Simulation summary

Calculations on ordered Cd<sub>0.25</sub>Zn<sub>0.75</sub>S (P3m1, #156) (+6.75% shear deformation between [0001] and [11-20]) with revPBE+D3(BJ) yield a mean electron mass of 0.17 m_e.

Calculations on α-Ta<sub>2</sub>C (biaxially strained by +2.4% in the (0001) plane) with PET-MAD-S 1.6 (machine-learned potential) (remark: without LO-TO splitting) yield a top optical phonon of 623 cm-1.

Calculations on Sr<sub>2</sub>RuNbO<sub>6</sub> (P4/mmm, #123) (under 1.5 GPa pressure) with DFT (PBEsol) yield a net moment of 0.0 μB/atom.

Calculations on Ta<sub>2</sub>NbPS<sub>10</sub> (Pmm2, #25) (under 1.5 GPa pressure) with DFT (LDA) (remark: doubtful: the cells may differ in a second way, such as a distortion that only some of them made, so their differences needn't come from the stated change) yield a density of states within about 0.4 eV of the Fermi level of 0.404 states/eV per atom.

With HSE06@PBE, we obtain for ordered Cd<sub>0.75</sub>Zn<sub>0.25</sub>Se (Cm, #8) (biaxially strained by -1% in the (010) plane) a calculated band gap of 1.6 eV.

With DFT (PBE), we obtain for Mn<sub>6</sub>ZnInC<sub>2</sub> (P4/mmm, #123) a net moment of 1.0 μB/atom.

With DFT (PBE), we obtain for Mg<sub>14</sub>SiBi (Amm2, #38) ((001) biaxial strain, ε<sub>∥</sub> = +1.5%, ε<sub>⊥</sub> = 0) a density of states within about 0.4 eV of the Fermi level of 0.435 states/eV per atom, an energy relative to the unstrained cell of 2.791 meV/atom and a mean in-plane stress, positive in tension of 1.298 GPa.

With DFT (PBEsol), we obtain for rock-salt AgCl (Fm-3m, #225) (biaxially strained by +0.8% in the (111) plane) an energy relative to the unstrained cell of 0.176 meV/atom and a mean in-plane stress, positive in tension of 0.204 GPa.